Simulation summary

AsS5F [P1] by r2SCAN and r2SCAN+rVV10 => high-frequency dielectric constant ε∞ 5.39, ε_ion 0.87, index of refraction 2.32, birefringence 0.547, normal-incidence reflectance below the band gap 0.158, αe 22.6 Å³ per formula unit
BaTiV2O8 [P-3m1] by hybrid DFT (HSE06) => high-frequency dielectric constant ε∞ 3.94, index of refraction 1.98, birefringence 0.106, normal-incidence reflectance below the band gap 0.109, αe 22.1 Å³ per formula unit
BiCuS2 [Pnma] by r2SCAN and r2SCAN+rVV10 => high-frequency dielectric constant ε∞ 12.9, ε_ion 11.1, index of refraction 3.59, birefringence 0.085, normal-incidence reflectance below the band gap 0.318, αe 16.4 Å³ per formula unit
La2Fe2O3S2 [I4/mmm] by hybrid DFT (HSE06) => high-frequency dielectric constant ε∞ 5.56, index of refraction 2.36, birefringence 0.132, normal-incidence reflectance below the band gap 0.163, αe 21.0 Å³ per formula unit
Ca2Ge7O16 [P-4b2] by DFT (r2SCAN) => high-frequency dielectric constant ε∞ 3.30, ε_ion 6.21, index of refraction 1.82, birefringence 0.003, normal-incidence reflectance below the band gap 0.084, αe 31.2 Å³ per formula unit
Sr2BiSbO6 [C2/m] by DFT (r2SCAN) => high-frequency dielectric constant ε∞ 4.61, ε_ion 23.2, index of refraction 2.15, birefringence 0.054, normal-incidence reflectance below the band gap 0.133, αe 19.3 Å³ per formula unit
SrFeF4 [I4/mcm] by r2SCAN+U and HSE06 => high-frequency dielectric constant ε∞ 2.23, ε_ion 8.30, index of refraction 1.49, birefringence 0.012, normal-incidence reflectance below the band gap 0.039, αe 6.13 Å³ per formula unit
Cu3Fe(PO4)4 [Pm] by hybrid DFT (HSE06) => high-frequency dielectric constant ε∞ 4.56, index of refraction 2.14, birefringence 0.709, normal-incidence reflectance below the band gap 0.131, αe 38.5 Å³ per formula unit